First-principles data

## double perovskite LiBa2ReO6
DFT-PBE results
ΔHf: -2.4 eV atom⁻¹